We ran LDA on tetragonal Ge2SiN4 [I-42d, #122] (ε_biax = -1% in the (001) plane) and found that its electron effective mass is 0.33 m_e. When hexagonal NbBiC2 [P63mc, #186] is calculated with PBE+D3(BJ), the electron effective mass is 0.46 m_e. We ran LDA on SiGe5N8 [Pm] (-0.5% uniaxial strain along [010]) and found that its electron effective mass is 0.33 m_e. When rhombohedral GaScMgO4 [R3m, #160] (+3% (0001) biaxial strain, out-of-plane dimension fixed) is calculated with mBJ, the electron effective mass is 0.55 m_e. When Bi2FeAlO6 [R-3] (-1% biaxial strain in the (0001) plane) is calculated with GGA-PBE (remark: doubtful), the electron effective mass is 2.87 m_e. We ran GGA-PBEsol on a sheet of CuAlTe2 (copper aluminium ditelluride) and found that its electron effective mass is 0.20 m_e. We ran r²SCAN+rVV10 on monoclinic ZnMgO2 [Cm, #8] and found that its electron effective mass is 0.29 m_e. When trigonal ZnMg2O3 [P-3m1, #164] is calculated with LDA, the electron effective mass is 0.33 m_e. When rhombohedral TlYO3 [R32, #155] is calculated with GGA-PBEsol, the electron effective mass is 0.25 m_e. When WMoSe4 [P-6m2] (+2% biaxial strain in the (0001) plane) is calculated with r²SCAN+D3(BJ), the electron effective mass is 0.68 m_e. We ran r²SCAN+D3(BJ) on tetragonal Al2Ga2InAs5 [I-4m2, #119] (ε_biax = +2% in the (001) plane) and found that its electron effective mass is 0.08 m_e. When monoclinic GaSc5YN7 [Cm, #8] is calculated with GGA-PBEsol (remark: doubtful: the gap is so narrow that the bands may be inverted), the electron effective mass is 0.24 m_e.